crystal, symmetry, functional, remark, result
trigonal Pd₂Ni₃Co, P3m1, HSEsol, -, net magnetic moment 0.82 μB per atom
Ga2B5As2Sb5, R3m, MACE-MPA-0 (machine-learned potential), doubtful: it relaxed to a cell whose proportions differ from the given one's by over 8%, elastic constant C44 24.77 GPa; Poisson's ratio (Hill average) 0.349; Vickers hardness (empirical estimate) 3.840 GPa; longitudinal speed of sound in a polycrystal 4.360 km/s; transverse speed of sound in a polycrystal 2.098 km/s; elastic Debye temperature 260.7 K